Calculated properties

1. alpha-quartz SiO2 (P3221), F on O's site next to P on Si's site, charge -2: r2SCAN O Bader charge averaged over 2 atoms located 2.4 Å from the center of the defect -1.58 e, Bader atomic charge at a single Si site (distance to defect centre: 2.6 Å) 2.90 e, Bader atomic charge at a single O site (distance to defect centre: 2.6 Å) -1.58 e, Bader atomic charge at a single Si site (distance to defect centre: 3.1 Å) 3.18 e, Bader atomic charge at a single O site (distance to defect centre: 3.5 Å) -1.62 e, Bader atomic charge at a single O site (distance to defect centre: 3.6 Å) -1.61 e